DFT results

[r2SCAN] BaSrCrSnO6 (F-43m): density of states within about 0.2 eV of the Fermi energy = 0.489 states/eV per atom, spin polarisation in the vicinity of the Fermi level = 100 %, max. atomic spin moment ms = 2.114 μB
[PBEsol] Al2CuPS2 (#119): ΔEf = -0.73 eV atom⁻¹
[PBEsol] Cd2S2Te3Zn3 (#8): electron effective mass m* = 0.09 m_e
[HSE12] CrScW4 (#8), at a pressure of 3 GPa: density of states within about 0.2 eV of the Fermi energy = 0.490 states/eV per atom
[N12] SrLaO4 (C2/m), C2/m order with 54% unlike pairs (remark: doubtful: it includes the strain energy of another functional's geometry): relative energy vs. Cm ordering = -10.93 meV per atom
[HSE06] 4H-germanium carbide, under uniaxial strain of -4.5% in the [0001] direction, other dimensions fixed: computed smallest direct gap = 3.708 eV, reciprocal of the direction-averaged inverse hole effective mass = 0.383 m_e
[r²SCAN+D3(BJ)] C26H10N4 (#2), at a pressure of 8 GPa: longest C bond length in the first coordination shell = 1.441 angstrom, ΔV/V0 = -24.12 %
[r2SCAN] Al2BIn2P5 (#8): ΔEf = -0.38 eV atom⁻¹
[r2SCAN] Ni2Si2W (#139): volume = 12.2 Å³/atom
[PET-OMat-S (machine-learned potential)] Pb2SeTe2Zn (#139): volume = 31.9 Å³/atom
[PBEsol] BaF2 (barium fluoride) (#194): photon energy at which the absorption coefficient reaches 10 μm⁻¹ = 6.929 eV, power reflection coefficient at 589 nm = 6.950 %, optical constant n at 589 nm = 1.716, absorption index k at 589 nm = 0.000, optical constant n at 193 nm = 2.031, absorption index k at 193 nm = 0.007; vs measured: BaF2 (Fm-3m): refractive index 1.42 (at 10000 nm)
[r2SCAN] Cu3ZnAl2 (Imma) (remark: doubtful: it includes the strain energy of another functional's geometry): E − E(Immm) = -0.44 meV per atom
[WC] Pb3ZrTiRuO9 (Amm2), +2.4% biaxial strain in the (100) plane, other dimensions held: computed bandgap = 0.00 eV
[r2SCAN] zircon-type ytterbium arsenate, -3% uniaxial strain parallel to [001] (remark: 4f levels left out): reciprocal of the direction-averaged inverse hole effective mass = 2.624 m_e, ΔE vs. the undeformed cell = 11.35 meV per atom, uniaxial stress (tension positive) = -9.597 GPa
[MACE-MPA-0 (machine-learned potential)] Ti3Co5Al4 (Pmm2): ΔEf = -0.43 eV atom⁻¹
[MVS] CrPt3 (#139), FM ordering: magnetization M = 0.85 μB per atom; vs measured: CrPt3 (Cu3Au type, Pm-3m): saturation moment per atom 0.545 μB (0 K, ordered state)
[DD-r²SCANH] C3Cl3N3 (C2/c), at 2 GPa: computed smallest direct gap = 6.846 eV
[LDA] CoCu4Nb (#216), +1.5% (001) biaxial strain (remark: doubtful: the average over energy may be far from the value at the Fermi level itself, and can even change the other way): density of states within about 0.2 eV of the Fermi energy = 0.408 states/eV per atom
[r2SCAN] AgCu2InPd2 (#187), at a pressure of 16 GPa: lattice parameter along the a axis = 4.251 angstrom, lattice parameter c = 5.321 angstrom, crystal density = 11.22 g cm⁻³, average nearest-neighbor distance = 2.522 angstrom, min. In–1NN distance = 2.454 angstrom, longest In bond length in the first coordination shell = 2.792 angstrom
[PET-OMat-S (machine-learned potential)] Cl6Hf2Rb (#162): ΔEf = -1.74 eV atom⁻¹
[r2SCAN] Ag2AlGaSe4 (#82): reciprocal of the direction-averaged inverse hole effective mass = 0.382 m_e
[r2SCAN] Bi2CaIn2 (#194): polycrystalline shear modulus in the Voigt-Reuss-Hill approximation = 20.04 GPa, Hill-averaged Young's modulus = 50.79 GPa, single-crystal elastic constant C11 = 65.87 GPa, single-crystal elastic constant C12 = 23.04 GPa, single-crystal elastic constant C13 = 22.53 GPa, single-crystal elastic constant C33 = 60.15 GPa
[PBEsol] Mo5Ti3 (#44): lowest zone-centre optic mode frequency (negative when imaginary) = 103.3 cm^-1
[HSE12s] Cs2F6Fe (#164), magnetic moments reversed on every other (10-11) plane: max. atomic spin moment ms = 3.765 μB